DFT results

Formula; Symmetry; Method; Result
CaO₂; C2/c, No. 15; GW (G₀W₀@r²SCAN); computed band gap 6.6 eV
Zr₃TeCl₇; P3m1, No. 156; HSE06; "computed direct band gap 1.29 eV; computed E_gap with SO coupling 1.16 eV"